1. GeSi7 in Pm, In substituting for Ge (site 2 of 2), 1 in 4: GFN1-xTB (tight binding) calculated E_LUMO − E_HOMO 0.000 eV